Simulation summary

[a dielectric-dependent hybrid with spin–orbit coupling] β-Al0.5Ga1.5O3/β-Al1.5Ga0.5O3 on β-AlGaO3(001): barrier height for electrons going from β-Al0.5Ga1.5O3 to β-Al1.5Ga0.5O3 = 0.989 eV, theoretical band gap Eg of β-Al0.5Ga1.5O3 = 5.66 eV, theoretical band gap Eg of β-Al1.5Ga0.5O3 = 6.91 eV
[HSE06 with spin–orbit coupling] Al0.125Ga0.875As0.375Sb0.625/Si0.0625Ge0.875Sn0.0625 interface on a (110) ZnS0.4Te0.6 substrate (remark: this method failed a lab check: barrier for electrons): barrier height for electrons going from Al0.125Ga0.875As0.375Sb0.625 to Si0.0625Ge0.875Sn0.0625 = -0.463 eV
[HSE06 with spin–orbit coupling] GaAs0.0625Sb0.9375/In0.0625Al0.9375As interface on a (110) In0.47Al0.53As substrate: barrier height for electrons going from GaAs0.0625Sb0.9375 to In0.0625Al0.9375As = 0.121 eV, barrier height for holes going from GaAs0.0625Sb0.9375 to In0.0625Al0.9375As = 1.33 eV, theoretical band gap Eg of GaAs0.0625Sb0.9375 = 0.382 eV, theoretical band gap Eg of In0.0625Al0.9375As = 1.83 eV
[HSE06 with spin–orbit coupling] Al0.0625Ga0.9375Sb/In0.0625Al0.9375As interface on a (110) In0.5625Ga0.4375As substrate: barrier height for electrons going from Al0.0625Ga0.9375Sb to In0.0625Al0.9375As = 0.0715 eV, barrier height for holes going from Al0.0625Ga0.9375Sb to In0.0625Al0.9375As = 1.26 eV, theoretical band gap Eg of Al0.0625Ga0.9375Sb = 0.444 eV, theoretical band gap Eg of In0.0625Al0.9375As = 1.78 eV
[HSE06 with spin–orbit coupling] In0.375Ga0.625As/AlAs0.75Sb0.25 interface on a (001) In0.375Ga0.625As substrate: barrier height for electrons going from In0.375Ga0.625As to AlAs0.75Sb0.25 = 0.633 eV, barrier height for holes going from In0.375Ga0.625As to AlAs0.75Sb0.25 = 0.215 eV, theoretical band gap Eg of In0.375Ga0.625As = 0.743 eV, theoretical band gap Eg of AlAs0.75Sb0.25 = 1.59 eV
[HSE06 with spin–orbit coupling] In0.4375Ga0.5625As/In0.375Al0.625P interface on a (001) GaAs substrate: barrier height for electrons going from In0.4375Ga0.5625As to In0.375Al0.625P = 0.398 eV, barrier height for holes going from In0.4375Ga0.5625As to In0.375Al0.625P = 0.958 eV, theoretical band gap Eg of In0.4375Ga0.5625As = 0.784 eV, theoretical band gap Eg of In0.375Al0.625P = 2.14 eV
[HSE06 with spin–orbit coupling] In0.625Al0.25Ga0.125As/In0.125Ga0.875As0.125Sb0.875 on InP(001): barrier height for electrons going from In0.625Al0.25Ga0.125As to In0.125Ga0.875As0.125Sb0.875 = 0.528 eV, barrier height for holes going from In0.625Al0.25Ga0.125As to In0.125Ga0.875As0.125Sb0.875 = -0.935 eV, theoretical band gap Eg of In0.625Al0.25Ga0.125As = 0.924 eV, theoretical band gap Eg of In0.125Ga0.875As0.125Sb0.875 = 0.517 eV
[HSE06 with spin–orbit coupling] GaAs/Zn0.375Mg0.625S0.5Se0.5 interface on a (110) GaAs substrate (remark: this method failed a lab check: barrier for electrons): barrier height for electrons going from GaAs to Zn0.375Mg0.625S0.5Se0.5 = 0.305 eV
[HSE06 with spin–orbit coupling] In0.5Ga0.5As0.75P0.25/Al0.5Ga0.5As interface on a (001) GaAs substrate: barrier height for electrons going from In0.5Ga0.5As0.75P0.25 to Al0.5Ga0.5As = 0.601 eV, barrier height for holes going from In0.5Ga0.5As0.75P0.25 to Al0.5Ga0.5As = 0.325 eV, theoretical band gap Eg of In0.5Ga0.5As0.75P0.25 = 1.03 eV, theoretical band gap Eg of Al0.5Ga0.5As = 1.96 eV
[HSE06 with spin–orbit coupling] Si0.0625Ge0.90625Sn0.03125/Si interface on a (110) Si0.5Ge0.5 substrate: barrier height for electrons going from Si0.0625Ge0.90625Sn0.03125 to Si = -0.342 eV, barrier height for holes going from Si0.0625Ge0.90625Sn0.03125 to Si = 0.824 eV, theoretical band gap Eg of Si0.0625Ge0.90625Sn0.03125 = 0.493 eV, theoretical band gap Eg of Si = 0.975 eV
[HSE06 with spin–orbit coupling] In0.5625Ga0.4375As/In0.375Al0.625As0.875Sb0.125 interface on a (001) InP substrate: barrier height for electrons going from In0.5625Ga0.4375As to In0.375Al0.625As0.875Sb0.125 = 0.677 eV, barrier height for holes going from In0.5625Ga0.4375As to In0.375Al0.625As0.875Sb0.125 = 0.119 eV, theoretical band gap Eg of In0.5625Ga0.4375As = 0.601 eV, theoretical band gap Eg of In0.375Al0.625As0.875Sb0.125 = 1.40 eV
[HSE06 with spin–orbit coupling] In0.75Al0.1875Ga0.0625As/In0.25Al0.75As0.25Sb0.75 on In0.875Al0.125As(001): barrier height for electrons going from In0.75Al0.1875Ga0.0625As to In0.25Al0.75As0.25Sb0.75 = 1.11 eV, barrier height for holes going from In0.75Al0.1875Ga0.0625As to In0.25Al0.75As0.25Sb0.75 = -0.358 eV, theoretical band gap Eg of In0.75Al0.1875Ga0.0625As = 0.651 eV, theoretical band gap Eg of In0.25Al0.75As0.25Sb0.75 = 1.40 eV
[HSE06 with spin–orbit coupling] In0.4375Ga0.5625As/AlAs0.625Sb0.375 interface on a (001) In0.82Al0.18As substrate: barrier height for electrons going from In0.4375Ga0.5625As to AlAs0.625Sb0.375 = 0.840 eV, barrier height for holes going from In0.4375Ga0.5625As to AlAs0.625Sb0.375 = 0.169 eV, theoretical band gap Eg of In0.4375Ga0.5625As = 0.358 eV, theoretical band gap Eg of AlAs0.625Sb0.375 = 1.37 eV
[HSE06 with spin–orbit coupling] Ge/Si0.375Ge0.625 interface on a (001) Si0.375Ge0.625 substrate: barrier height for electrons going from Ge to Si0.375Ge0.625 = -0.145 eV, barrier height for holes going from Ge to Si0.375Ge0.625 = 0.388 eV, theoretical band gap Eg of Ge = 0.695 eV, theoretical band gap Eg of Si0.375Ge0.625 = 0.938 eV
[HSE06 with spin–orbit coupling] In0.3125Ga0.6875As0.1875Sb0.8125/Al0.75Ga0.25As0.1875Sb0.8125 interface on a (001) GaSb substrate: barrier height for electrons going from In0.3125Ga0.6875As0.1875Sb0.8125 to Al0.75Ga0.25As0.1875Sb0.8125 = 0.690 eV, barrier height for holes going from In0.3125Ga0.6875As0.1875Sb0.8125 to Al0.75Ga0.25As0.1875Sb0.8125 = 0.367 eV, theoretical band gap Eg of In0.3125Ga0.6875As0.1875Sb0.8125 = 0.292 eV, theoretical band gap Eg of Al0.75Ga0.25As0.1875Sb0.8125 = 1.35 eV
[a dielectric-dependent hybrid with spin–orbit coupling] β-Al0.5In0.25Ga1.25O3/β-Al0.5Ga1.5O3 interface on a (010) β-In0.25Ga1.75O3 substrate: barrier height for electrons going from β-Al0.5In0.25Ga1.25O3 to β-Al0.5Ga1.5O3 = 0.185 eV, theoretical band gap Eg of β-Al0.5In0.25Ga1.25O3 = 5.07 eV, theoretical band gap Eg of β-Al0.5Ga1.5O3 = 5.24 eV
[HSE06 with spin–orbit coupling] In0.875Ga0.125As/In0.0625Al0.9375As0.5625Sb0.4375 interface on a (001) GaSb substrate: barrier height for electrons going from In0.875Ga0.125As to In0.0625Al0.9375As0.5625Sb0.4375 = 1.08 eV, barrier height for holes going from In0.875Ga0.125As to In0.0625Al0.9375As0.5625Sb0.4375 = -0.0122 eV, theoretical band gap Eg of In0.875Ga0.125As = 0.218 eV, theoretical band gap Eg of In0.0625Al0.9375As0.5625Sb0.4375 = 1.28 eV
[HSE06 with spin–orbit coupling] Si0.15625Ge0.84375/Si0.8125Ge0.1875 interface on a (001) Si0.75Ge0.25 substrate: barrier height for electrons going from Si0.15625Ge0.84375 to Si0.8125Ge0.1875 = -0.326 eV, barrier height for holes going from Si0.15625Ge0.84375 to Si0.8125Ge0.1875 = 0.660 eV, theoretical band gap Eg of Si0.15625Ge0.84375 = 0.673 eV, theoretical band gap Eg of Si0.8125Ge0.1875 = 1.01 eV
[HSE06 with spin–orbit coupling] In0.4375Ga0.5625As/GaAs on GaAs(001): barrier height for electrons going from In0.4375Ga0.5625As to GaAs = 0.357 eV, barrier height for holes going from In0.4375Ga0.5625As to GaAs = 0.163 eV, theoretical band gap Eg of In0.4375Ga0.5625As = 0.784 eV, theoretical band gap Eg of GaAs = 1.30 eV
[HSE06 with spin–orbit coupling] Zn0.4375Cd0.5625Se/MgS0.5Se0.5 interface on a (001) InP substrate: barrier height for electrons going from Zn0.4375Cd0.5625Se to MgS0.5Se0.5 = 1.12 eV, barrier height for holes going from Zn0.4375Cd0.5625Se to MgS0.5Se0.5 = 0.986 eV, theoretical band gap Eg of Zn0.4375Cd0.5625Se = 1.68 eV, theoretical band gap Eg of MgS0.5Se0.5 = 3.79 eV
[HSE06 with spin–orbit coupling] In0.875Al0.0625Ga0.0625As/In0.125Al0.875Sb interface on a (110) In0.125Al0.875Sb substrate (remark: a layer has next to no gap): barrier height for electrons going from In0.875Al0.0625Ga0.0625As to In0.125Al0.875Sb = 1.61 eV, barrier height for holes going from In0.875Al0.0625Ga0.0625As to In0.125Al0.875Sb = -0.160 eV, theoretical band gap Eg of In0.875Al0.0625Ga0.0625As = 0.0407 eV, theoretical band gap Eg of In0.125Al0.875Sb = 1.49 eV
[HSE06 with spin–orbit coupling] In0.625Ga0.375As0.6875P0.3125/In0.9375Ga0.0625As0.1875P0.8125 interface on a (001) InP substrate: barrier height for electrons going from In0.625Ga0.375As0.6875P0.3125 to In0.9375Ga0.0625As0.1875P0.8125 = 0.149 eV, barrier height for holes going from In0.625Ga0.375As0.6875P0.3125 to In0.9375Ga0.0625As0.1875P0.8125 = 0.233 eV, theoretical band gap Eg of In0.625Ga0.375As0.6875P0.3125 = 0.810 eV, theoretical band gap Eg of In0.9375Ga0.0625As0.1875P0.8125 = 1.19 eV
[HSE06 with spin–orbit coupling] In0.4375Ga0.5625As/In0.1875Al0.4375Ga0.375As interface on a (001) In0.25Al0.75As substrate: barrier height for electrons going from In0.4375Ga0.5625As to In0.1875Al0.4375Ga0.375As = 0.534 eV, barrier height for holes going from In0.4375Ga0.5625As to In0.1875Al0.4375Ga0.375As = 0.284 eV, theoretical band gap Eg of In0.4375Ga0.5625As = 0.743 eV, theoretical band gap Eg of In0.1875Al0.4375Ga0.375As = 1.56 eV
[HSE06 with spin–orbit coupling] In0.875Ga0.125As/In0.25Al0.75As0.5625Sb0.4375 on In0.625Al0.375As(001): barrier height for electrons going from In0.875Ga0.125As to In0.25Al0.75As0.5625Sb0.4375 = 1.17 eV, barrier height for holes going from In0.875Ga0.125As to In0.25Al0.75As0.5625Sb0.4375 = 0.00151 eV, theoretical band gap Eg of In0.875Ga0.125As = 0.362 eV, theoretical band gap Eg of In0.25Al0.75As0.5625Sb0.4375 = 1.53 eV
[HSE06 with spin–orbit coupling] In0.4375Ga0.5625As/In0.8125Al0.1875P interface on a (001) In0.375Ga0.625As substrate: barrier height for electrons going from In0.4375Ga0.5625As to In0.8125Al0.1875P = 0.514 eV, barrier height for holes going from In0.4375Ga0.5625As to In0.8125Al0.1875P = 0.574 eV, theoretical band gap Eg of In0.4375Ga0.5625As = 0.723 eV, theoretical band gap Eg of In0.8125Al0.1875P = 1.81 eV
[HSE06 with spin–orbit coupling] CdSe/MgS0.0625Se0.9375 interface on a (001) InP substrate: barrier height for electrons going from CdSe to MgS0.0625Se0.9375 = 1.30 eV, barrier height for holes going from CdSe to MgS0.0625Se0.9375 = 0.942 eV, theoretical band gap Eg of CdSe = 1.30 eV, theoretical band gap Eg of MgS0.0625Se0.9375 = 3.54 eV
[HSE06 with spin–orbit coupling] InAs0.9375Sb0.0625/AlAs0.25Sb0.75 on GaSb(001): barrier height for electrons going from InAs0.9375Sb0.0625 to AlAs0.25Sb0.75 = 1.21 eV, barrier height for holes going from InAs0.9375Sb0.0625 to AlAs0.25Sb0.75 = -0.0386 eV, theoretical band gap Eg of InAs0.9375Sb0.0625 = 0.208 eV, theoretical band gap Eg of AlAs0.25Sb0.75 = 1.38 eV
[HSE06 with spin–orbit coupling] Si0.84375Ge0.15625/Si0.9375Sn0.0625 on Si0.75Ge0.25(001): barrier height for electrons going from Si0.84375Ge0.15625 to Si0.9375Sn0.0625 = 0.0109 eV, barrier height for holes going from Si0.84375Ge0.15625 to Si0.9375Sn0.0625 = -0.0529 eV, theoretical band gap Eg of Si0.84375Ge0.15625 = 1.01 eV, theoretical band gap Eg of Si0.9375Sn0.0625 = 0.967 eV
[HSE06 with spin–orbit coupling] Si0.0625Ge0.9375/Si0.9375Sn0.0625 interface on a (001) Si0.375Ge0.625 substrate: barrier height for electrons going from Si0.0625Ge0.9375 to Si0.9375Sn0.0625 = -0.579 eV, barrier height for holes going from Si0.0625Ge0.9375 to Si0.9375Sn0.0625 = 0.594 eV, theoretical band gap Eg of Si0.0625Ge0.9375 = 0.769 eV, theoretical band gap Eg of Si0.9375Sn0.0625 = 0.784 eV
[HSE06 with spin–orbit coupling] GaAs0.0625Sb0.9375/AlAs interface on a (110) In0.8125Ga0.1875As0.3125P0.6875 substrate: barrier height for electrons going from GaAs0.0625Sb0.9375 to AlAs = 0.0792 eV, barrier height for holes going from GaAs0.0625Sb0.9375 to AlAs = 1.36 eV, theoretical band gap Eg of GaAs0.0625Sb0.9375 = 0.384 eV, theoretical band gap Eg of AlAs = 1.83 eV
[HSE06 with spin–orbit coupling] Si0.75Ge0.25/Si0.625Ge0.375 on Si0.75Ge0.25(001): barrier height for electrons going from Si0.75Ge0.25 to Si0.625Ge0.375 = 0.0811 eV, barrier height for holes going from Si0.75Ge0.25 to Si0.625Ge0.375 = -0.126 eV, theoretical band gap Eg of Si0.75Ge0.25 = 1.02 eV, theoretical band gap Eg of Si0.625Ge0.375 = 0.976 eV
[HSE06 with spin–orbit coupling] In0.1875Ga0.8125As0.0625Sb0.9375/In0.1875Al0.6875Ga0.125As0.0625Sb0.9375 interface on a (001) GaSb substrate: barrier height for electrons going from In0.1875Ga0.8125As0.0625Sb0.9375 to In0.1875Al0.6875Ga0.125As0.0625Sb0.9375 = 0.622 eV, barrier height for holes going from In0.1875Ga0.8125As0.0625Sb0.9375 to In0.1875Al0.6875Ga0.125As0.0625Sb0.9375 = 0.313 eV, theoretical band gap Eg of In0.1875Ga0.8125As0.0625Sb0.9375 = 0.380 eV, theoretical band gap Eg of In0.1875Al0.6875Ga0.125As0.0625Sb0.9375 = 1.32 eV